{"compound": "CrScAs₂", "space_group": "R3̄m, no. 166", "system": "(112̄0) surface plane, 3.8 Å thick layer", "method": "mBEEF", "work function [eV]": 4.5}
{"compound": "AgNiLaSi₂", "space_group": "P4/nmm, no. 129", "system": "(100) surface plane, 6.3 Å thick layer", "method": "WC", "work function [eV]": 3.7}
{"compound": "NiNbZrP", "space_group": "P2₁/m, no. 11", "system": "(010) surface plane, 7.1 Å thick layer", "method": "HISS", "work function [eV]": 3.7}
{"compound": "InPt₂Ca₂", "space_group": "C2/c, no. 15", "system": "(100) surface plane, 14.5 Å thick layer", "method": "DFT (r2SCAN)", "work function [eV]": 3.3}
{"compound": "RhTa₈", "space_group": "I4/mmm, no. 139", "system": "(100) surface plane, 9.7 Å thick layer", "method": "hybrid DFT (HSE06)", "work function [eV]": 3.9}
{"compound": "MnYC₂", "space_group": "P6₃/mmc, no. 194", "system": "(112̄0) surface plane, 8.4 Å thick layer", "method": "hybrid DFT (HSE06)", "remark": "doubtful", "work function [eV]": 2.8}
{"compound": "WCuSr₂O₆", "space_group": "I4/m, no. 87", "system": "(100) surface plane, 5.4 Å thick layer", "method": "DFT-PBEsol", "work function [eV]": 5.1}
{"compound": "AgZr₄", "space_group": "I4/m, no. 87", "system": "(101) surface plane, 3.6 Å thick layer", "method": "DFT-PBEsol", "work function [eV]": 3.4}
{"compound": "sudovikovite (PtSe₂)", "system": "two-dimensional (2D) nanosheet, 4-layer stack", "method": "DFT (r2SCAN)", "remark": "doubtful", "work function [eV]": 4.9}
{"compound": "Ga₂VNb₃C₂", "space_group": "P3m1, no. 156", "system": "(112̄0) surface plane, 6.1 Å thick layer", "method": "r²SCAN+D3(BJ)", "work function [eV]": 3.6}
{"compound": "Pd₂PtHf", "space_group": "I4/mmm, no. 139", "system": "(100) surface plane, 4.0 Å thick layer", "method": "DFT (r2SCAN)", "work function [eV]": 4.5}
{"compound": "GaCoGe", "space_group": "F4̄3m, no. 216", "system": "(110) surface plane, 5.9 Å thick layer", "method": "DFT (LDA)", "work function [eV]": 4.8}